Computed values

Compound  Space group  System  Functional  Remark  Result
cubic MgO  Fm-3m  cleavage along the (111) plane, split across an interplanar gap of 1.21 Å, exposing oxygen on one face and magnesium on the opposite face  r2SCAN+rVV10 on r2SCAN geometries  not checked against measurements  peak traction (in rigid separation, estimated at r2SCAN's peak opening) 87.8 GPa
amorphous In-Ga-Zn-O (In:Ga:Zn = 5:1:6)  -  O atom (of a hydroxyl; neighbours In at 2.12 Å (which has 5 O), In at 2.14 Å (5 O), In at 2.63 Å (6 O); H at 0.991 Å; 0.99 Å from the defect) at interstitial H (charge +1; as a hydroxyl; nearest metals Ga at 2.6 Å, In at 2.7 Å, In at 2.8 Å, In at 2.9 Å and Zn at 3.3 Å)  r2SCAN with a full core hole  such values missed their lab check; a learned potential made the glass  shift of the onset of the O K-edge absorption (relative to the same atom without the defect) 2.20 eV; shift of the centroid of the O K-edge absorption (relative to the same atom without the defect) 1.28 eV
InGaZnO4 (space group R3m) doped with 3.1×10²¹ cm⁻³ Br on 6.25% of the O sites  -  Ga/Zn layer-ordered crystal, charge-neutral dopants repeated periodically, Ga_1Zn_3-coordinated site of symmetry 3m, cell at the pristine-host r2SCAN lattice, spin-orbit omitted  HSE06 on r2SCAN geometries  not checked against measurements; the structure may be peculiar to so small a cell; the Fermi level is uncertain  Fermi level above the conduction band edge 1.871 eV
cleavage of the Si–Si bond in the Si cluster model SiH2(SiH3)-SiH3 by aqueous OH⁻  -  1 extra explicit H2O, 1 M etchant, associative mechanism  LC-ωPBE-D3(BJ)/SMD//B3LYP-D4  this method missed its lab check; the vibrations don't confirm a saddle; with so few waters the separated reactants lie too high, so the etchant seems too reactive  Gibbs energy of the first transition state relative to the separated reactants (Si-O forms, 25 °C) 38.7 kJ/mol
Si2Cl6 adsorbed on fluorinated bixbyite Y2O3(111), with 3.1 bridging F per nm²  -  coverage 0.52 per nm², intact  ωB97M-V//r2SCAN+rVV10  not checked against measurements; at best metastable, as a reacted form is lower in r2SCAN+rVV10  adsorption energy (negative if bound) -2.49 eV
sinoite (Si2N2O)  -  Si-site P, total magnetic moment 0 μB for q = -1 and 1 μB for q = -2  HISS  it has rearranged away from the named sites; one charge is never the lowest (negative U); one vibration describes it poorly; such values missed their lab check  Huang Rhys factor (charge -1, from the geometry of charge -2) 43; effective phonon energy (charge -1, along the -1/-2 configuration coordinate) 60 meV; effective phonon energy (charge -2, along the -1/-2 configuration coordinate) 27 meV; emission width at 0 K (hole capture at charge -2) 0.58 eV
(001) surface of monoclinic WO3, bare at first, then loaded with 5.5 HCl per nm²  -  removal of one surface atom as H2O(g), lateral cell area of 1.08 nm²  rev-vdW-DF2//r2SCAN+rVV10  not checked against measurements; an upper bound  removal energy (at the easiest site found, with any ligands taken from the surface) 0.86 eV
Mo interstitial in a-TeO2  -  defect charge +3, ensemble average over cells  r2SCAN+rVV10 on r2SCAN geometries  not checked against measurements; a learned potential made the glass; a lower path may be missing; a saddle is unconfirmed  barrier to migrate 10 Å from its lowest site 4.12 eV